Simulation summary

[GGA-PBEsol] Pb2SeTe in P3m1, #156: volume = 38.6 Å³/atom
[rev-vdW-DF2] CdI2-type hafnium diselenide, uniaxially strained by -0.5% along [11-20]: energy relative to the unstrained cell = 0.233 meV/atom, uniaxial stress, positive in tension = -0.603 GPa